[LAK on r2SCAN geometries] amorphous indium zinc oxide with an atomic In:Zn ratio of 1:5, H atom (neighbours Zn at 1.63 Å (which has 3 O), Zn at 1.64 Å (3 O); nearest O at 2.41 and 2.53 Å) at interstitial H (charge -1; as H on metal; nearest metals Zn at 1.6 Å, Zn at 1.6 Å, Zn at 2.6 Å, Zn at 2.7 Å and Zn at 2.9 Å) (remark: such values missed their lab check, which had only other elements; a learned potential made the glass; the structure isn't a minimum in HSE06; usually not the lowest form at this charge; includes a lasting rearrangement of the glass): quadrupole coupling C_Q of ²H = 0.062 MHz, field-gradient asymmetry η = 0.63
[r2SCAN meta-GGA] a-InGaZnO (In:Ga:Zn = 2:1:2), H atom (neighbours Ga at 1.62 Å (which has 3 O), Zn at 1.77 Å (3 O); nearest O at 2.79 and 2.83 Å) at an O vacancy holding one H (charge +1; as H on metal; the missing O was bonded to 1 In, 1 Ga and 1 Zn; nearest metals Ga at 1.9 Å, Zn at 2.2 Å, Zn at 2.7 Å, In at 3.0 Å and Ga at 3.7 Å) (remark: such values missed their lab check, which had only other elements; a learned potential made the glass): quadrupole coupling C_Q of ²H = 0.078 MHz, field-gradient asymmetry η = 0.22
[HSE06 on r2SCAN geometries] a-InGaZnO (In:Ga:Zn = 4:1:1), H atom (of a hydroxyl; nearest O at 0.987 and 2.39 Å; its O has In at 2.23 Å (which has 5 O), In at 2.24 Å (6 O), In at 2.27 Å (6 O); H at 1.62 Å) at two interstitial H from a split H2 (charge 0; as one H on metal and a hydroxyl; the metals nearest to either H are In at 1.8 Å, In at 2.6 Å, In at 2.6 Å, In at 2.6 Å and In at 2.7 Å) (remark: such values missed their lab check, which had only other elements; a learned potential made the glass): quadrupole coupling C_Q of ²H = 0.242 MHz, field-gradient asymmetry η = 0.05
[r2SCAN meta-GGA] amorphous indium gallium oxide with an atomic In:Ga ratio of 2:1, H atom (of a hydroxyl; nearest O at 1.004 and 2.71 Å; its O has Ga at 1.98 Å (which has 5 O), In at 2.11 Å (6 O), In at 2.22 Å (6 O); H at 1.287 Å) at two interstitial H from a split H2 (charge 0; as one H on metal and a hydroxyl; the metals nearest to either H are In at 1.7 Å, Ga at 2.5 Å, In at 2.7 Å, In at 2.8 Å and In at 3.0 Å) (remark: such values missed their lab check, which had only other elements; a learned potential made the glass): quadrupole coupling C_Q of ²H = 0.198 MHz, field-gradient asymmetry η = 0.01
[r2SCAN meta-GGA] a-InGaZnO (In:Ga:Zn = 2:3:1), H atom (neighbours Ga at 1.60 Å (which has 4 O), In at 2.31 Å (5 O); nearest O at 2.58 and 2.63 Å) at an O vacancy holding one H (charge +1; as H on metal; the missing O was bonded to 2 In and 2 Ga; nearest metals Ga at 1.9 Å, Ga at 2.4 Å, In at 2.4 Å, In at 2.8 Å and In at 3.4 Å) (remark: such values missed their lab check, which had only other elements; a learned potential made the glass): quadrupole coupling C_Q of ²H = 0.066 MHz, field-gradient asymmetry η = 0.15
[HSE06 on r2SCAN geometries] amorphous indium gallium oxide with an atomic In:Ga ratio of 3:1, H atom (neighbours In at 1.79 Å (which has 4 O), Ga at 2.09 Å (4 O); nearest O at 2.38 and 2.52 Å) at interstitial H (charge -1; as H on metal; nearest metals In at 1.8 Å, Ga at 2.1 Å, In at 2.7 Å, In at 2.9 Å and In at 3.3 Å) (remark: such values missed their lab check, which had only other elements; a learned potential made the glass; usually not the lowest form at this charge): quadrupole coupling C_Q of ²H = 0.048 MHz, field-gradient asymmetry η = 0.32
[r2SCAN meta-GGA] a-InGaZnO (In:Ga:Zn = 1:3:6), H atom (neighbours Ga at 1.64 Å (which has 3 O), Zn at 2.00 Å (3 O); nearest O at 2.72 and 2.80 Å) at an O vacancy holding one H (charge -1; as H on metal; the missing O was bonded to 1 Ga and 2 Zn; nearest metals Ga at 1.8 Å, Zn at 1.9 Å, Zn at 2.5 Å, Ga at 2.9 Å and Zn at 3.4 Å) (remark: such values missed their lab check, which had only other elements; a learned potential made the glass; it may ionize in a larger cell; metals trap two of the electrons, and in HSE06 such forms are almost never as stable as charge +1): quadrupole coupling C_Q of ²H = 0.067 MHz, field-gradient asymmetry η = 0.10
[LAK on r2SCAN geometries] amorphous Ga-Zn oxide (Ga:Zn = 1:2), H atom (of a hydroxyl; nearest O at 0.983 and 2.09 Å; its O has Ga at 1.94 Å (which has 4 O), Zn at 2.04 Å (4 O), Zn at 2.10 Å (4 O)) at interstitial H (charge -1; as a hydroxyl; nearest metals Ga at 2.3 Å, Zn at 2.4 Å, Zn at 2.6 Å, Zn at 2.7 Å and Zn at 3.0 Å) (remark: such values missed their lab check, which had only other elements; a learned potential made the glass; metals trap two of the electrons, and in HSE06 such forms are almost never as stable as charge +1; includes a lasting rearrangement of the glass): quadrupole coupling C_Q of ²H = 0.248 MHz, field-gradient asymmetry η = 0.02